Computed values

MgCd₃Se₂Te₂ (No. 38) was studied in DFT-PBEsol, where its directionally averaged hole effective mass (harmonic mean) equals 0.196 m_e, its arithmetic mean of the Voigt and Reuss shear moduli equals 14.06 GPa, its aggregate Young's modulus Y (VRH) equals 38.18 GPa, its polycrystalline Poisson's ratio ν (Hill average) equals 0.358, its speed of sound (longitudinal, polycrystalline) equals 3.479 km/s and its isotropic aggregate V_S equals 1.638 km/s.
KAsS2 (P-3m1) was studied in DFT-PBEsol, where its lowest optical-branch frequency at the BZ center (negative for an imaginary mode) equals 46.03 cm-1, its mean high-frequency relative permittivity equals 10.15 and its orientationally averaged refractive index in the long-wavelength limit equals 3.186.
LaCuSi (No. 187) (in the LaZnSi lattice) was studied in DFT-r2SCAN (remark: doubtful: the cells may be in different spin or electronic states, so their differences needn't come from the stated change), where its basal-plane ρλ equals 21.26 10⁻¹⁶ Ω m² and its ρλ figure of merit for c-axis transport equals 32.04 10⁻¹⁶ Ω m².
Within PET-OMAD-S (machine-learned potential), SrHN (No. 107) is found to have a cell volume per atom of 13.9 Å^3/atom.